Si(100)-(2×1), with one OH and one H on each dimer, and every OH on the same side of the row, cell's unreacted O-H bonds (1, held in place) around the step O-H* + HfCl4 → O-HfCl3* + HCl, 1.2 nm² cell by PBEsol Born charges (remark: not checked against measurements; the product may have lower forms; rough, from few k-points) -> ΣI_IR of their stretches (after the step, E ∥ surface normal) 8 km/mol